{"formula": "rhombohedral WRuNiSi₃(112̄0) surface", "sg": "No. 160", "case": "5.8 Å thick", "xc": "DFT-PBEsol", "workfunction [eV]": 4.73}
{"formula": "TaCu5", "case": "(101) film, about 10 Å thick ({301} on the underlying tetragonal axes), with Pt for the outermost Cu", "xc": "DFT (r2SCAN)", "workfunction [eV]": 5.03}
{"formula": "LaRhSn3", "sg": "I4mm", "case": "(100) surface, 9.5 Å film", "xc": "DFT-PBEsol", "workfunction [eV]": 4.16}
{"formula": "Zr2MnCu", "sg": "P4/mmm", "case": "(110) surface, 9.0 Å film", "xc": "DFT-PBEsol", "workfunction [eV]": 4.11}
{"formula": "Sr₄RhAg", "case": "thin film exposing the (010) face, roughly 14 angstroms thick, using the ordered phase's crystallographic axes, outermost strontium atoms replaced by lanthanum", "xc": "BEEF-vdW", "workfunction [eV]": 3.04}
{"formula": "tetragonal CaRh₂Ge₂(100) surface", "sg": "No. 139", "case": "8.2 Å thick", "xc": "r2SCAN-L", "workfunction [eV]": 4.09}
{"formula": "ScIrCoIn", "sg": "F-43m", "case": "(110) surface, 8.9 Å film", "xc": "vdW-DF", "workfunction [eV]": 3.95}
{"formula": "Hf4ZrSe8Te2", "case": "neutral Se vacancy (site 8 of 8) in a sheet, 30-atom cell", "xc": "hybrid DFT (HSE06)", "remark": "doubtful", "workfunction [eV]": 4.64}